First-principles data

AgCl6CoRb2 (space group Fm-3m, no. 225) | r²SCAN+rVV10 | mean atomic volume 23.6 Å³ per atom